DFT results

We ran r2SCAN+rVV10 on Pt on Zn's site in MgZnSe2 (P-4m2) (an ordered alloy) (remark: the spin is unsure) and found that its μ_Pt in the PAW sphere at defect charge state q = -1 is 0.52 μB.